1. Ag2Ca5Sr2 (Cmce): r²SCAN Sr quadrupolar asymmetry parameter ηQ 0.09, Ag quadrupolar asymmetry parameter ηQ 0.32
2. AuPt2Mg3La3 (P-62m): r²SCAN La quadrupolar asymmetry parameter ηQ 0.21
3. PtPd4Ta (C2/m): r²SCAN Ta quadrupolar asymmetry parameter ηQ 0.00, electric field gradient Vzz at Pt 18.2 ×10²¹ V/m², Pt quadrupolar asymmetry parameter ηQ 0.46
4. IrCrZnO6 (P42nm): r²SCAN Zn quadrupolar asymmetry parameter ηQ 0.53
5. Pt2IrRh4Ni2 (C2/m): r²SCAN Ni quadrupolar asymmetry parameter ηQ 0.08, electric field gradient Vzz at Ir -5.37 ×10²¹ V/m², Ir quadrupolar asymmetry parameter ηQ 0.82
6. IrRh2Co (I4/mmm): r²SCAN Co quadrupolar asymmetry parameter ηQ 0.16, Rh quadrupolar asymmetry parameter ηQ 0.19
7. MgBaAs2 (Fmm2): r2SCAN+rVV10 Mg quadrupolar asymmetry parameter ηQ 0.05
8. CeSb (P4/mmm), 121Sb Mössbauer spectrum: r2SCAN+rVV10 Sb quadrupolar asymmetry parameter ηQ 0.02
9. Pt3PdTa (C2/c): r²SCAN Ta quadrupolar asymmetry parameter ηQ 0.36
10. ScRuAuZn (Pmmm): r²SCAN Ru quadrupolar asymmetry parameter ηQ 0.07
11. PtRh2Nb (P4/mmm): r²SCAN Rh quadrupolar asymmetry parameter ηQ 0.29
12. Sc2Ir5AlB2 (P4/mbm): r²SCAN B quadrupolar asymmetry parameter ηQ 0.57
13. LaPtZn3 (Cmcm): r²SCAN La quadrupolar asymmetry parameter ηQ 0.29, electric field gradient Vzz at Pt 35.1 ×10²¹ V/m², Pt quadrupolar asymmetry parameter ηQ 0.41
14. IrNiScSi2 (I-4m2): r²SCAN Ni quadrupolar asymmetry parameter ηQ 0.19
15. Al3Cu2IrZr2Hf (Amm2): r²SCAN Hf quadrupolar asymmetry parameter ηQ 0.36
16. GaIr5Hf2B2 (P4/mbm): r²SCAN Hf quadrupolar asymmetry parameter ηQ 0.20
17. Pd4Pt4Te (I4/mmm): r²SCAN Pd quadrupolar asymmetry parameter ηQ 0.23, electric field gradient Vzz at Pt 9.37 ×10²¹ V/m², Pt quadrupolar asymmetry parameter ηQ 0.31
18. OsCs2I2Cl4 (I4/mmm): r2SCAN+rVV10 Cl quadrupolar asymmetry parameter ηQ 0.28, highest nuclear quadrupole resonance frequency of chlorine 17.2 MHz
19. Zn3IrRh2Zr3 (P-62m): r²SCAN Zr quadrupolar asymmetry parameter ηQ 0.13
20. Mg2Zr3NiIr2Al (Amm2): r²SCAN Al quadrupolar asymmetry parameter ηQ 0.14
21. AuLaSrSi3 (Fmmm): r²SCAN La quadrupolar asymmetry parameter ηQ 0.01
22. LaSbTe (Pnma): r2SCAN+rVV10 Te quadrupolar asymmetry parameter ηQ 0.21
23. IrMnO4 (I41md): r2SCAN+U Mn quadrupolar asymmetry parameter ηQ 0.83, electric field gradient Vzz at Ir -13.6 ×10²¹ V/m², Ir quadrupolar asymmetry parameter ηQ 0.49